Simulation summary

[PBEsol] ordered ZnS0.5Se0.5 [P3m1, trigonal], -3% biaxial strain in the (0001) plane: lattice strain perpendicular to the (0001) planes = 1.978 %
[PBE+D3(BJ)] Nb2O3Se [P3m1, trigonal], +3% biaxial strain in the (0001) plane: lattice strain perpendicular to the (0001) planes = -1.515 %